Simulation summary

LiO8 in C2, biaxial ε_∥ = -2.4%, (001) plane / OFR2 / density of states N(E) averaged over approximately E_F ± 0.2 eV: 0.252 states/eV per atom
Ti2MoCu in Fm-3m / PBEsol / density of states N(E) averaged over approximately E_F ± 0.2 eV: 0.786 states/eV per atom / ⟨v_F⟩: 3.661 10⁵ m/s / G_H: 66.49 GPa / VRH Young's modulus: 176.3 GPa / stiffness matrix element C11: 238.3 GPa / stiffness matrix element C12: 134.1 GPa
Pt5SnSi in P4/mmm / WC / density of states N(E) averaged over approximately E_F ± 0.2 eV: 0.158 states/eV per atom
MnP-type PtSi, +4.5% shear deformation between [010] and [100] / PBEsol / density of states N(E) averaged over approximately E_F ± 0.2 eV: 0.240 states/eV per atom / energy difference ΔE with respect to the unstrained lattice: 5.677 meV/atom / shear stress: 2.626 GPa
HfPtCuSi2 in I-4m2 / AM05 / density of states N(E) averaged over approximately E_F ± 0.2 eV: 0.244 states/eV per atom
La2AlTe in P4/mmm, constrained to the La2GaTe lattice / r2SCAN / density of states N(E) averaged over approximately E_F ± 0.2 eV: 0.785 states/eV per atom / ⟨v_F⟩: 3.375 10⁵ m/s / orientationally averaged unscreened plasma frequency: 3.111 eV / in-plane Drude plasma frequency: 2.815 eV / intraband plasma frequency ω_p (E ∥ c): 3.631 eV / direction-averaged ρλ: 21.80 10⁻¹⁶ Ω m²
CrAs2 in C2/m / r²SCAN+SOC / density of states N(E) averaged over approximately E_F ± 0.2 eV: 0.373 states/eV per atom
Ba2PdGe in Amm2 / PBEsol / density of states N(E) averaged over approximately E_F ± 0.2 eV: 0.556 states/eV per atom / ⟨v_F⟩: 3.182 10⁵ m/s / orientationally averaged unscreened plasma frequency: 2.204 eV / direction-averaged ρλ: 37.36 10⁻¹⁶ Ω m²